Computed values

Formula; Space group; Method; Remark; Magnetic moment per atom [μB per atom]
GeRuS; #31; r2SCAN+rVV10; -; 0.00
VZn2N3; #44; r2SCAN meta-GGA; -; 0.00
IrRhCoS4; #74; r2SCAN+rVV10; -; 0.00
BePt6RhTiSi; #65; r2SCAN meta-GGA; -; 0.00
Nb4CaNa2O8; #64; HSE06 hybrid DFT; -; 0.00
MoNbTaSi6; #21; r2SCAN meta-GGA; -; 0.00
Ta2In3O6; #12; r2SCAN+rVV10; -; 0.00
ScC; #59; GGA-PBEsol; -; 0.00
Nb3V3O8; P-1; r2SCAN+U; -; 0.00
Cu2YCa2Si2S; #166; r2SCAN meta-GGA; -; 0.00
Ga2Sr2O5; #61; HSE06 hybrid DFT; -; 0.00
PbDyBi3Si3O13; P63; r2SCAN meta-GGA; 4f moments left out; 0.00
MgPd5S; P4/mmm; r2SCAN meta-GGA; -; 0.00
ZrLiCsS3; #63; HSEsol; -; 0.00
GaBe2C; #164; r2SCAN meta-GGA; -; 0.00
Ga5Zn5Mo4; #65; r2SCAN meta-GGA; -; 0.00
Si3F10; #4; HSE06 hybrid DFT; -; 0.00
ordered Mg0.5Hg0.5As4; #4; r2SCAN meta-GGA; -; 0.00
Sn2Zn4SeS3Cl8; #6; r2SCAN+rVV10; -; 0.00
TiGaScMgO6; #146; r2SCAN meta-GGA; -; 0.00
LiMg2Bi2; C2/m; r2SCAN+rVV10; -; 0.00
LiGa2PS2; Cmc21; r2SCANh; -; 0.00
Cs4Rb2Ti2O7; P21/c; r2SCAN meta-GGA; -; 0.00
AgBa2N; #63; GGA-PBEsol; -; 0.00
CsGeH3; R3m; r2SCAN+rVV10; -; 0.00
YTc4Si2; Cmmm; GGA-PBEsol; -; 0.00
FeGeS; #31; r2SCAN meta-GGA; -; 0.00
ordered Hg0.5Zn0.5Ga2O4; #216; r2SCAN meta-GGA; -; 0.00
Zr5Si4O2S4; I4mm; r2SCAN meta-GGA; -; 0.00
Bi2Cd; #58; r2SCAN+rVV10; -; 0.00
SiBC2; #115; r2SCAN meta-GGA; -; 0.00
Al4AgK3O8; #14; r2SCAN+rVV10; -; 0.00